Computed values

DFT (PBE) run on TaWO4 in Cmmm, Cl substituting for O (next to 1 Ta and 2 W), 6.25% Cl (remark: doubtful: the cells may differ in a second way, such as a distortion that only some of them made, so their differences needn't come from the stated change) finished: density of states within about 0.4 eV of the Fermi energy = 0.332 states/eV per atom
PBE+D4 run on NaCl-type InSe, Sb-on-In substitution, site fraction 1/16 finished: density of states within about 0.4 eV of the Fermi energy = 0.453 states/eV per atom
DFT (r2SCAN) run on monoclinic C6 Nb3 Ta1 V2 in C2/m, #12 finished: density of states within about 0.4 eV of the Fermi energy = 0.406 states/eV per atom
DFT (PBEsol) run on W2MoSi6 in Fmmm, neutral Si-on-W antisite, 27-atom cell finished: density of states within about 0.4 eV of the Fermi energy = 0.240 states/eV per atom
DFT-LDA run on CoP3 skutterudite, Te-on-P substitution, doped with 4.17% tellurium (remark: doubtful) finished: density of states within about 0.4 eV of the Fermi energy = 0.169 states/eV per atom
RPBE run on Cr1 O6 Re1, two-dimensional (2D) nanosheet finished: density of states within about 0.4 eV of the Fermi energy = 0.220 states/eV per atom, spin polarisation near the Fermi level = 15.49 %, maximum atom-resolved spin moment = 0.255 Bohr magnetons
DFT (PBE) run on 1T-PtSe2, neutral antisite Se on the Pt sublattice, biaxially strained by +1.5% in the (0001) plane, cell of 27 atoms (remark: doubtful: the average over energy may be far from the value at the Fermi level itself, and can even change the other way) finished: density of states within about 0.4 eV of the Fermi energy = 0.344 states/eV per atom
DFT-LDA run on trigonal C1 Si3 in P3m1, #156, -0.5% biaxial strain in the (0001) plane (remark: doubtful) finished: density of states within about 0.4 eV of the Fermi energy = 0.214 states/eV per atom
rev-vdW-DF2 run on trigonal Nb1 S3 Te1 W1 in P3m1, #156, neutral S vacancy defect (site 3 of 3), cell size N_atoms = 24 (remark: doubtful) finished: density of states within about 0.4 eV of the Fermi energy = 0.586 states/eV per atom
r2SCAN+SOC run on monoclinic Cs2 N1 O11 Os4 in C2, #5, middle one of the dopant pairs finished: density of states within about 0.4 eV of the Fermi energy = 0.475 states/eV per atom
optB88-vdW run on Mn5Si3-type Y5Si3 finished: density of states within about 0.4 eV of the Fermi energy = 0.664 states/eV per atom
DFT (PBEsol) run on trigonal ordered In0.75Ga0.25Sb in P3m1, #156, Te-on-Sb substitution (site 3 of 4), doped with 6.25% tellurium finished: density of states within about 0.4 eV of the Fermi energy = 0.115 states/eV per atom
DFT (PBE) run on tetragonal N3 Ti2 Zr1 in I4/mmm, #139, neutral Ti vacancy defect, cell size N_atoms = 30 finished: density of states within about 0.4 eV of the Fermi energy = 0.308 states/eV per atom
DFT (PBEsol) run on cubic Re1 Sc1 Ta1 Zn1 in F-43m, #216 finished: density of states within about 0.4 eV of the Fermi energy = 0.600 states/eV per atom
DFT (PBE) run on tetragonal As2 P1 Pd4 Sb1 Sr2 in P4mm, #99 finished: density of states within about 0.4 eV of the Fermi energy = 0.451 states/eV per atom
LAK run on trigonal C1 Ge1 Si2 in P3m1, #156 finished: density of states within about 0.4 eV of the Fermi energy = 0.180 states/eV per atom